{"formula": "AlMeCl2 adsorbed on bare NiSi(010), in the setting Pnma, whose b is the shortest axis", "case": "coverage 0.89 per nm², intact", "xc": "r2SCAN+rVV10", "remark": "the thin slab distorts; the surface is metastable, as it has a lower form; at best metastable, as a reacted form is lower in r2SCAN+rVV10", "shortest Al_ads–Si_surf bond distance [Å]": 2.49, "shortest Cl_ads–Ni_surf bond distance [Å]": 2.38, "shortest Cl_ads–Si_surf bond distance [Å]": 2.29, "largest Δd(Al-Cl) on adsorption [Å]": 0.242, "largest Δd(Al-C) on adsorption [Å]": 0.016, "largest Δd(C-H) on adsorption [Å]": 0.003}